Calculated properties

| formula | symmetry | method | mean Bader charge on strontium atoms [e] | mean Bader charge on zinc atoms [e] | mean Bader charge on indium atoms [e] |
|---|---|---|---|---|---|
| Sr4ZnIn2 | R-3m, rhombohedral | DFT-r2SCAN | 1.25 | -0.99 | -2.00 |